First-principles data

Within DFT (PBEsol), Cs2TeO3 (P321, #150) is found to have an elastic stiffness constant C33 of 30.59 GPa, an elastic stiffness constant C44 of 5.13 GPa, a polycrystalline Poisson's ratio ν (Hill average) of 0.341, a longitudinal sound speed in the polycrystalline material of 2.515 km/s, a shear sound speed (polycrystalline) of 1.234 km/s and a Debye temperature from elastic constants of 139.5 K.

Within DFT (PBEsol), ordered SrZr0.5Hf0.5O3 (C2/m, #12) (remark: doubtful) is found to have a hole eff. mass (directional harmonic avg.) of 2.287 m_0.